With r2SCAN meta-GGA, we obtain for La$_{5}$RhAu$_{2}$ in No. 55 a C44 of 15.6 GPa, a C55 of 16.1 GPa and a C66 of 14.1 GPa.

Calculations on TiSnO$_{4}$ in No. 119 with r2SCAN meta-GGA yield a C11 of 331 GPa, a C12 of 113 GPa, a C13 of 145 GPa, a C33 of 228 GPa, a C44 of 34.9 GPa and a C66 of 48.4 GPa.

With r2SCAN meta-GGA, we obtain for CaYb$_{2}$O$_{4}$ in No. 62 a C44 of 74.6 GPa, a C55 of 62.8 GPa and a C66 of 58.0 GPa.

Calculations on LaAuAl4 in Cmcm with r2SCAN meta-GGA yield a C11 of 165 GPa, a C12 of 39.8 GPa, a C13 of 64.1 GPa, a C22 of 186 GPa, a C23 of 42.5 GPa and a C33 of 138 GPa.

Calculations on C$_{6}$H$_{10}$N$_{2}$Na$_{2}$O$_{10}$S$_{2}$Zn in No. 14 with r2SCAN+rVV10 yield a C11 of 74.5 GPa, a C12 of 24.1 GPa, a C13 of 17.8 GPa, a C22 of 34.3 GPa, a C23 of 20.0 GPa and a C33 of 41.8 GPa.

With r2SCAN+rVV10, we obtain for La6PSe2S3 in C2/m a C11 of 185 GPa, a C12 of 27.0 GPa, a C13 of 32.1 GPa, a C22 of 137 GPa, a C23 of 82.8 GPa and a C33 of 129 GPa.

With r2SCAN meta-GGA, we obtain for Mg3Pd4Au in Pmmm a C44 of 55.4 GPa, a C55 of 71.6 GPa and a C66 of 77.6 GPa.

Calculations on monoclinic cobalt metagermanate with r2SCAN+U yield a C46 of 17.5 GPa.

Calculations on γ-molybdenum monocarbide in No. 187 with r2SCAN meta-GGA yield a C11 of 647 GPa, a C12 of 220 GPa, a C13 of 167 GPa, a C33 of 897 GPa and a C44 of 264 GPa.

With r2SCAN+rVV10, we obtain for MgHg$_{2}$Se$_{2}$S in No. 36 a C44 of 12.1 GPa, a C55 of 11.3 GPa and a C66 of 13.5 GPa.

With r2SCAN+U, we obtain for MoP$_{4}$O$_{12}$ in No. 2 a C44 of 44.8 GPa, a C55 of 44.8 GPa, a C66 of 47.2 GPa, a C14 of -7.6 GPa, a C15 of 23.2 GPa and a C16 of -24.4 GPa.

With r2SCAN meta-GGA, we obtain for La$_{8}$AuIn$_{2}$ in No. 12 a C46 of -0.2 GPa.

Calculations on Zn3(PO4)2 in P21/c with r2SCAN meta-GGA yield a C46 of -2.9 GPa.

Calculations on BaSrInSn in No. 38 with r2SCAN meta-GGA yield a C11 of 62.6 GPa, a C12 of 17.4 GPa, a C13 of 15.7 GPa, a C22 of 51.4 GPa, a C23 of 16.6 GPa and a C33 of 53.8 GPa.

Calculations on Sc$_{4}$GaC$_{2}$Sb in No. 187 with r2SCAN meta-GGA yield a C11 of 199 GPa, a C12 of 66.6 GPa, a C13 of 42.3 GPa, a C33 of 207 GPa and a C44 of 59.7 GPa.

With r2SCAN meta-GGA, we obtain for FeAsP in No. 14 a C44 of 185 GPa, a C55 of 180 GPa, a C66 of 98.7 GPa, a C15 of -1.2 GPa, a C25 of 0.4 GPa and a C35 of -0.2 GPa.

With r2SCAN meta-GGA, we obtain for YSn$_{2}$ in No. 63 a C11 of 112 GPa, a C12 of 39.7 GPa, a C13 of 56.3 GPa, a C22 of 81.5 GPa, a C23 of 34.5 GPa and a C33 of 125 GPa.

With r2SCAN meta-GGA, we obtain for Ba3Ta2O8 in R-3m a C11 of 98.9 GPa, a C12 of 43.8 GPa, a C13 of 61.4 GPa, a C33 of 183 GPa, a C44 of 23.4 GPa and a C14 of -5.0 GPa.

Calculations on titanium triselenide in No. 11 with r2SCAN+rVV10 yield a C11 of 97.6 GPa, a C12 of 18.8 GPa, a C13 of 8.5 GPa, a C22 of 144 GPa, a C23 of 15.4 GPa and a C33 of 52.5 GPa.

Calculations on YScRh in No. 189 with r2SCAN meta-GGA yield a C11 of 116 GPa, a C12 of 76.0 GPa, a C13 of 76.4 GPa, a C33 of 96.5 GPa and a C44 of 10.7 GPa.

With r2SCAN meta-GGA, we obtain for Y$_{2}$Rh$_{2}$In$_{3}$ in No. 12 a C44 of 58.7 GPa, a C55 of 49.0 GPa, a C66 of 28.5 GPa, a C15 of -1.1 GPa, a C25 of -5.0 GPa and a C35 of 21.1 GPa.

Calculations on Cu$_{2}$AuSn$_{4}$ in No. 166 with r2SCAN meta-GGA yield a C11 of 115 GPa, a C12 of 70.0 GPa, a C13 of 57.3 GPa, a C33 of 140 GPa, a C44 of 31.8 GPa and a C14 of -5.9 GPa.

With r2SCAN meta-GGA, we obtain for Bi$_{3}$CuO$_{6}$ in No. 10 a C44 of 19.7 GPa, a C55 of 45.0 GPa, a C66 of 27.5 GPa, a C15 of -6.9 GPa, a C25 of -7.1 GPa and a C35 of -30.5 GPa.

Calculations on SrZnAs2O7 in P21/c with r2SCAN meta-GGA yield a C46 of -9.0 GPa.

Calculations on PrPdSi in No. 14 with r2SCAN meta-GGA yield a C44 of 44.9 GPa, a C55 of 47.8 GPa, a C66 of 43.3 GPa, a C15 of -4.6 GPa, a C25 of 12.2 GPa and a C35 of -10.9 GPa.

With r2SCAN meta-GGA, we obtain for TaNb$_{4}$Mo$_{3}$ in No. 123 a C11 of 358 GPa, a C12 of 139 GPa, a C13 of 145 GPa, a C33 of 344 GPa, a C44 of 45.7 GPa and a C66 of 44.4 GPa.

With r2SCAN meta-GGA, we obtain for ordered Sr$_{0.25}$Ca$_{0.75}$HfO$_{3}$ in No. 6 a C46 of -1.1 GPa.

With r2SCAN meta-GGA, we obtain for K$_{2}$LiVO$_{4}$ in No. 12 a C11 of 48.7 GPa, a C12 of 39.9 GPa, a C13 of 23.9 GPa, a C22 of 73.6 GPa, a C23 of 20.4 GPa and a C33 of 81.7 GPa.

Calculations on ordered Zr$_{0.2}$Ti$_{0.8}$Co in No. 123 with r2SCAN meta-GGA yield a C11 of 253 GPa, a C12 of 99.5 GPa, a C13 of 102 GPa, a C33 of 263 GPa, a C44 of 80.0 GPa and a C66 of 84.0 GPa.

Calculations on RuC$_{4}$O$_{4}$F$_{6}$ in No. 2 with r2SCAN+rVV10 yield a C45 of 5.0 GPa, a C46 of 0.2 GPa and a C56 of -1.1 GPa.

Calculations on YBiTe$_{3}$ in No. 11 with r2SCAN+rVV10 yield a C44 of 15.8 GPa, a C55 of 15.9 GPa, a C66 of 14.0 GPa, a C15 of 0.0 GPa, a C25 of 1.2 GPa and a C35 of 5.5 GPa.

With r2SCAN meta-GGA, we obtain for SrWN$_{3}$ in No. 1 a C11 of 257 GPa, a C12 of 86.6 GPa, a C13 of 73.6 GPa, a C22 of 171 GPa, a C23 of 72.4 GPa and a C33 of 231 GPa.